Calculated properties

bilayer of ZrSSe (S-Zr-Se from the bottom) in AbC BaC stacking, sites lettered from the bottom, anions in capitals by HSE06 on r²SCAN+rVV10 geometries (remark: not checked against measurements) -> valence band maximum relative to the vacuum above (at Γ) -6.482 eV, share of the valence band maximum on layer 1 from the bottom 13 %, share of the valence band maximum on layer 2 from the bottom 87 %, conduction band minimum relative to the vacuum above (at M) -5.098 eV, share of the conduction band minimum on layer 1 from the bottom 100 %, share of the conduction band minimum on layer 2 from the bottom 0.00 %
ZrO₂:La,W (6.25 and 3.12 cat%, respectively) in the monoclinic P21/c phase, stress-free, one quasi-random Zr29La2WO64 cell by PBEsol (remark: not checked against measurements) -> energy relative to the polar Pca21 phase -32.2 meV per formula unit
CH₃C(CH)NCCHN* dissociation to CH₂C(CH)NCCHN* + H* on the CoSi₂(110) surface exposing both Co and Si by harmonic transition-state theory on rev-vdW-DF2 (remark: this method missed its lab check on barriers) -> log10 of the forward rate constant in s⁻¹ (200 °C) 3.9, log10 of the forward rate constant in s⁻¹ (300 °C) 5.3, log10 of the forward rate constant in s⁻¹ (400 °C) 6.3, log10 of the backward rate constant in s⁻¹ (300 °C, per site at unit coverages) 9.6
rutile germanium(IV) oxide, Co at the Ge position, charge 0, spin 1/2, about D2h symmetry, nucleus: Co with 6 O at 1.87 Å, part of the defect and with the most spin by DD-PBE0 on HSE06 geometries (remark: not checked against measurements) -> quadrupole coupling eQVzz/h of ⁵⁹Co -147 MHz
elemental silicon (space group Fd3̄m), interstitial He at the perfect screw dislocation, Burgers vector 1/2⟨110⟩, line along ⟨110⟩, core structure: glide set, reconstructed with a double period, one defect per 15.4 Å of line by HSE06 on r²SCAN geometries (remark: the same calculation in r2SCAN missed its lab check; the clean core has a lower form, which was corrected for) -> binding energy to the dislocation (positive if they attract, charge 0) 0.61 eV
the aqueous cleavage of the Si-N bond of Si(OH)3-NH2 (a cluster model of silicon nitride) by HF2⁻, 2 further explicit waters, etchant at 1 mol/L, associative path by ωB97M-V/C-PCM//B3LYP-D4 (remark: this method missed its lab check) -> Gibbs energy of the reactant complex relative to the separated reactants (25 °C) 19.5 kJ/mol, Gibbs energy of the first transition state relative to the separated reactants (Si-F forms, 25 °C) 46.0 kJ/mol, Gibbs energy of the intermediate relative to the separated reactants (adduct, 25 °C) -17.7 kJ/mol, Gibbs energy of the second transition state relative to the separated reactants (Si-N breaks, 25 °C) -14.0 kJ/mol, Gibbs energy of the product complex relative to the separated reactants (25 °C) -28.1 kJ/mol
Mo(C₆H₆)(CO)₂ + H₂O → MoH(C₆H₆)(OH)(CO)₂ (gas phase, oxidative addition) by PBE0-D3(BJ)//ωB97X-D3(BJ) (remark: the same calculation in ωB97M-V missed its lab check on transition metals' reaction enthalpies; the path may end in a higher isomer of the product) -> reaction enthalpy at 298 K -40.0 kJ/mol
P on Si's site near the interface of SiO2 on Si0.75Ge0.25(001) strained to Si, 1.1 Å into the amorphous SiO2 from interface 1, at a site bonded to 4 O by HSE06 (remark: one site in one model; one charge is only metastable; this method missed its lab check; includes rebonding) -> mass-weighted displacement ΔQ between the charge states (+1/0) 14.0 amu^½ Å
initially bare α-Al2O3(0001), after replacing 5.1 O per nm² by S, 1.37 nm² cell by r²SCAN+rVV10 (remark: a rebuilt layer, which a real surface needn't reach) -> shift of the vacuum level from the unmodified surface (against the potential deep in the slab) 2.26 eV
molybdenum mononitride (space group Pnma), interstitial Cl (Clᵢ) diffusion, at rest Cl takes a site of N and pushes that atom out, in the fastest direction, along [010], under 1 bar each of HCl and H2, as if the solution stayed dilute and no compound formed by RPBE + harmonic transition-state theory on rescaled r²SCAN geometries and vibrations (remark: not checked against measurements; the defect's cell may have distorted, which slightly raises its energy; the small cell strains the interstitial, raising its energy; the small cell strains the saddle, raising its energy; an unconverged hop may be higher; a lower path may have been missed) -> log10 of the permeability in atoms/(m s) (100 °C) -138.6, log10 of the permeability in atoms/(m s) (400 °C) -69.4, log10 of the permeability in atoms/(m s) (800 °C) -37.2
zinc-blende ZnS, Pt at the Zn position by DD-RSH-CAM (remark: a charge may not be stable) -> zero phonon line (hole capture at charge -1) 2.40 eV, relaxation energy (hole capture at charge -1) 0.73 eV, mean phonon energy (hole capture at charge -1) 19 meV, lower bound on the Huang Rhys factor (hole capture at charge -1) 37.3, classical barrier to nonradiative capture (hole capture at charge -1) 0.97 eV, emission peak if radiative (hole capture at charge -1) 1.67 eV
h-boron nitride (space group P6₃/mmc), C-Si pair (C_N–Si_B), at the measured lattice, charge +1, spin 1/2, about Cs symmetry, nucleus: Si with 3 N at 1.67 to 1.94 Å and 1 C at 1.74 Å, part of the defect, 1.74 Å from the atom with the most spin by PBEsol on HSE06 geometries -> net spin on the atom (in its Voronoi cell) 0.024 electrons
GaN(0001̄):H, neutral Be atom on Ga's site, H on three top atoms in four, 1.05 nm² cell by r²SCAN+rVV10 (remark: the polar slab has an unscreened field) -> mean length of the Be atom's bonds to the host (in the second atomic layer) 1.78 Å, mean length of the Be atom's bonds to the host (in the fourth atomic layer) 1.82 Å, mean length of the Be atom's bonds to the host (in the sixth atomic layer) 1.82 Å
interstitial hydrogen close to the interface of SiO₂ with the (11̄00) face of 4H-SiC, 1.8 Å into the amorphous SiO2 from interface 2, bonded to 1 O at charge +1, bonded to 1 C at charge -1 by r2SCAN (remark: one site in one model; the H stays a proton, with its electrons on the stack's own atoms; not converged with the cell's size; its depth differs with its charge; the same calculation in HSE06 missed its lab check) -> transition level above valence band of 4H-SiC (0/-1) 0.56 eV
amorphous Ga-Zn oxide (Ga:Zn = 1:1), O atom (of a hydroxyl; neighbours Zn at 2.05 Å (which has 4 O), Ga at 2.08 Å (5 O), Zn at 2.15 Å (4 O); H at 0.978 Å; 0.98 Å from the defect) at interstitial H (charge +1; as a hydroxyl; nearest metals Zn at 2.4 Å, Ga at 2.4 Å, Zn at 2.4 Å, Ga at 2.6 Å and Zn at 3.0 Å), 1 eV broadening, energy scale calibrated to ZnO's measured peak by LAK with a full core hole on r²SCAN geometries (remark: such values missed their lab check; a learned potential made the glass) -> onset of the O K-edge absorption (where the cross-section reaches 0.25 Mb) 533.95 eV, centroid of the O K-edge absorption (over 528 to 548 eV) 539.13 eV, peak energy of the O K-edge absorption (the only peak) 536.6 eV
zinc-blende gallium monoarsenide, Se-vacancy pair (Se_As–V_As), net spin 1 μB at charge -1 and 0 μB at charge -2, in a metastable form at charge -1 by DD-r²SCAN (remark: one charge is never the lowest (negative U); the same atoms are lower as another defect; it has rearranged away from the named sites; such barriers missed their lab check, and real ones can be far lower) -> classical capture barrier from the configuration-coordinate curves (electron capture at charge -1) 0.33 eV, Marcus capture barrier (electron capture at charge -1) 0.79 eV, Marcus capture barrier (hole capture at charge -2) 0.48 eV
amorphous InGaZnO_x (In/Ga/Zn molar ratio 2/1/2), O atom (bonded to 1 In and 2 Zn; 3.43 Å from the defect) at an O vacancy holding one H (charge +1; as H on metal; the missing O was bonded to 2 In and 1 Ga; nearest metals In at 2.0 Å, Ga at 2.0 Å, In at 2.1 Å, Ga at 3.2 Å and Zn at 3.6 Å) by r2SCAN (remark: such values missed their lab check; a learned potential made the glass; includes a lasting rearrangement of the glass) -> quadrupole coupling C_Q of ¹⁷O -1.49 MHz, field-gradient asymmetry η 0.76
H-passivated Ge(110), reaction GeH3SiH3(g) + H* → SiH3* + GeH4(g) (exchange with a surface group; the two bonds swap partners) at a surface Ge atom, 1.36 nm² cell by RPBE//r²SCAN+rVV10 (remark: not checked against measurements) -> activation barrier (from the adsorbed state) 2.23 eV, transition-state energy (relative to the separated reactants) 2.38 eV, reverse barrier (from the adsorbed products) 2.23 eV, overall barrier (largest rise from any state to a later one, desorption included) 2.38 eV
hydroxylated β-Ga2O3(010), with 5.8 terminal OH and 5.8 bridging OH per nm², surface O atom (bonded to 2 Ga, and to Ti of the adsorbate; 1.8 Å below the adsorbate-free surface's top heavy atom) beside the adsorbed product of the step O-H* + Ti(OiPr)4 → O-Ti(OiPr)3* + iPrOH, coverage 0.73 per nm² by PBEsol ΔSCF on r²SCAN+rVV10 geometries (remark: its lab check passed, but had no case like this; the product may have lower forms) -> core-level O 1s binding energy (from the vacuum level of the adsorbate-free surface, calibrated to one measured line) 535.68 eV, core-level O 1s binding-energy shift (relative to the substrate's own line) -0.10 eV
rock-salt magnesium monoxide, Co at the Mg position, charge 0, spin 3/2, about D2h symmetry, nucleus: Co with 6 O at 2.12 to 2.13 Å, part of the defect and with the most spin by HSE06 (remark: transition-metal guests' couplings missed their lab check; the orbital term is left out, and may be large) -> isotropic ⁵⁹Co hyperfine coupling a -169 MHz, axial ⁵⁹Co hyperfine coupling b (A∥ = a + 2b) -32.6 MHz
bare In0.5Ga0.5As(110), Cl atom (bonded to Mo) of intact adsorbed MoO2Cl2, coverage 0.69 per nm² by r²SCAN ΔSCF on r²SCAN+rVV10 geometries (remark: not checked against measurements; the alloy is an ordered stand-in; less sure, as electrons probably drifted into a level that the hole pulls down) -> core-level Cl 2p3/2 binding-energy shift (relative to Cl bonded to Mo in gaseous MoO2Cl2) -3.06 eV, final-state (screening) part of the Cl 2p3/2 shift (relative to Cl bonded to Mo in gaseous MoO2Cl2) -2.07 eV
gaseous IrI2, name: iridium diiodide by G0W0@ωB97X-D3(BJ)//ωB97X-D3(BJ) (remark: not checked against measurements) -> binding energy of occupied level 1 (counted from the highest, with levels of like energy grouped) 9.3 eV, binding energy of occupied level 2 (counted from the highest, with levels of like energy grouped) 9.3 eV, binding energy of occupied level 3 (counted from the highest, with levels of like energy grouped) 9.9 eV, binding energy of occupied level 4 (counted from the highest, with levels of like energy grouped) 9.9 eV, binding energy of occupied level 5 (counted from the highest, with levels of like energy grouped) 10.4 eV, binding energy of occupied level 6 (counted from the highest, with levels of like energy grouped) 10.6 eV
pre-reaction complex of the gas-phase ligand exchange Zr(C₂H₅)F₃ + Zn(C₂H₅)₂ → Zr(C₂H₅)₂F₂ + Zn(C₂H₅)F, singlet by ωB97X-D3(BJ) -> entropy at 298 K and 1 bar relative to the separated reactants -182.7 J/(mol K), total Hirshfeld charge on the first reactant's atoms -0.13 e
low-cristobalite SiO₂(101) (single-silanol coverage: 4.9 nm⁻²), band of the torsion of OH bonded to Si (one mode per cell) at the reacting site after the step Hf-O-H* + HfCl4 → Hf-O-HfCl3* + HCl (earlier: HfCl4 binds at O-H and loses Cl as HCl, then H2O replaces the grafted group's Cl with OH, releasing HCl (three times)), 1.6 nm² cell by rev-vdW-DF2 (remark: such values missed their lab check in r2SCAN+rVV10; the product may have lower forms; less sure, as it couples to atoms that were held) -> harmonic wavenumber 498 cm-1